melt-quenched amorphous 58.4In$_2$O$_3$·18.6Al$_2$O$_3$·23SiO$_2$ by r2SCAN with HSE06's shift (remark: a learned potential made the glass) -> RI at 633 nm 1.924
melt-quenched amorphous (SiO$_2$)$_{0.76}$(TiO$_2$)$_{0.24}$ by r2SCAN+rVV10 (remark: a learned potential made the glass) -> density (d) 2.437 g/cm^3, elastic modulus (E) 61.8 GPa, average number of nearest neighbors per cation 4.12, avg. bond length 1.675 angstrom, energy of formation ΔE$_f$ -3.02 eV/atom